Simulation summary

When the etch step (*O)2SiF2 + MeOH(g) → (*O)SiF2(OCH3) + *OH (MeOH breaking the Si-O back bond; once the site has reacted with 1 HF) on a-SiO2 (4.1 OH/nm²) (Si site with initial bond lengths Si-F 1.57, 1.58 Å and Si-O 1.59, 1.61 Å, breaking the 1.61 Å bond, 1.45 nm² cell) is calculated with HSE06-D3(BJ)//r2SCAN+rVV10 (remark: one patch of a glass that a learned potential made; one site of one small amorphous model; the surface is metastable, as it has a lower form), the theoretical pre-reaction bandgap of the thin slab with surface states is 7.41 eV, the energy of the highest occupied state of the initial slab, referenced to vacuum is -8.98 eV, the energy of the lowest unoccupied state of the initial slab, referenced to vacuum is -1.57 eV, the theoretical Eg of the thin slab at the TS, surface states included is 7.40 eV and the theoretical energy gap Eg of the thin slab with its surface states after reaction, before product desorption is 7.45 eV.
We ran r2SCAN+rVV10 on the etch step (*Si)2(*SiF)SiF + HF(g) → (*Si)(*SiF)SiF2 + *SiH (HF breaking the Si-Si back bond; biaxially strained by +2%) on dimerized Si(100)-(2×1) with one terminal Si-F bond per dimer atom (cell area 1.23 nm²) (remark: its k-points omit Γ, so the gap may be too wide) and found that its theoretical pre-reaction bandgap of the thin slab with surface states is 1.39 eV, its theoretical Eg of the thin slab at the TS, surface states included is 1.32 eV and its theoretical energy gap Eg of the thin slab with its surface states after reaction, before product desorption is 1.52 eV.